Simulation summary

Formula, Space group, Theory, Elongation of the equilibrium crystal shape, Wulff shape flatness, Fractional area of the dominant set of symmetry-equivalent faces on the Wulff polyhedron [%], Weighted surface energy of the Wulff shape [J/m²], Energy of formation of a 5 nm nanocrystal [eV/atom], Sphericity of the Wulff shape
Sc2AsSe, P63/mmc, r²SCAN+rVV10, 1.2, 1, 48, 1.20, -1.597, 0.94